Computed values

DFT-PBE run on V₂CoNiSi₂ [P4̄m2], Ta at the vanadium position, 1 in every 8 substituted finished: substitution energy = -0.02 eV
DFT-PBE run on IrPtCu2Al8 [C222], Si substituting for Al (next to 11 Al, 2 Cu and 2 Ir), 1 in 24 finished: substitution energy = 0.37 eV
DFT-PBEsol run on ScInGa2N4 [Pm], S substituting for N (site 4 of 4), 1 in 16 finished: substitution energy = 0.75 eV
DFT-PBEsol run on zinc-blende GaAs [F-43m], Al substituting for Ga, 1 in 16 (remark: doubtful) finished: substitution energy = -0.22 eV
revTPSS run on ordered Si₀.₅Ge₀.₅ [P3m1], In at the Si position, 1 in every 18 substituted (remark: doubtful: it includes the strain energy of another functional's geometry) finished: substitution energy = 0.79 eV
BLYP run on ordered Ga₀.₇₅Al₀.₂₅P [P4̄m2], Si at the P position (next to 4 Ga), 1 in every 16 substituted (remark: doubtful: it includes the strain energy of another functional's geometry) finished: substitution energy = 1.67 eV
PET-OMAD-S (machine-learned potential) run on In₄Sn₃Pb [I4̄2m], Bi at the Pb position, 1 in every 4 substituted finished: substitution energy = -0.17 eV
DFT-PBE run on ordered Sn₀.₂Si₀.₈C [Cm], B at the C position (site 5 of 5), 1 in every 15 substituted finished: substitution energy = 1.62 eV